Simulation summary

[DFT (PBEsol)] BaMgC2O6 in R-3m, (11-20) surface, 5.0 Å film: ionization energy = 6.49 eV
[DFT (PBE)] Cu2AlGaS4 in P-3m1, neutral Ga vacancy, 32-atom cell, from the pure elements: energy of formation = 3.84 eV
[DFT-LDA] niccolite (NiAs), (10-10) facet, 9.5 Å thick: density of states within about 0.2 eV of the Fermi energy = 0.700 states/eV per atom
[LDA+SOC] WReS4 in Cm, sheet, 2 layers: calculated band gap Eg = 0.00 eV
[DFT (PBE)] rutile-type IrO2, (100) facet, 6.8 Å thick: electron work function = 6.31 eV
[SevenNet-l3i5 (machine-learned potential)] MoW2Si6 in C2/m, neutral W-site vacancy (V(W)), 27-atom cell, chemical potentials of the pure elements: energy of formation = 2.92 eV
[rigid-ion Morse (force field)] ordered Zr0.5Ti0.5O2 in Pmn21, (100) facet, 5.8 Å thick: E_surf = 0.63 J m-2
[DFT-LDA] In3AsSb2 in P3m1, (11-20) facet, 4.5 Å thick: ionization energy = 5.02 eV
[DFT-LDA] SnTaSe4 in P2/m, two-dimensional crystal, 3-layer: electron work function = 5.59 eV
[hybrid DFT (HSE06)] BiAgS2 in R-3m, (11-20) facet, 4.1 Å thick: calculated band gap Eg = 3.02 eV [lab value: bulk BiAgS2 (cubic distorted rocksalt, Fm-3m): optical gap = 0.9 eV (bulk)]
[DFT (PBE)] BiVN2F2 in Cmmm, (010) surface, 15.1 Å film: electron work function = 4.91 eV
[DFT (r2SCAN)] LiVF3 in R3c, Ti substituting for V, 25% Ti (remark: doubtful): calculated width of the largest electronic gap close to EF = 1.111 eV
[DFT (PBEsol)] MnP-type NiSi in Pnma, (001) surface, 5.5 Å film: density of states within about 0.2 eV of the Fermi energy = 0.564 states/eV per atom
[PET-OMat-S (machine-learned potential)] Cd2Ba3Sb4 in C2/m, (010) facet, 7.4 Å thick: E_surf = 0.47 J m-2
[DFT (PBEsol)] GeHfSiN4 in P21/m: volume per atom = 12.8 Å³/atom
[DFT (PBEsol)] AlGaInAs3 in P3m1: lowest optical phonon frequency at Γ (imaginary shown as negative) = 43.52 cm⁻¹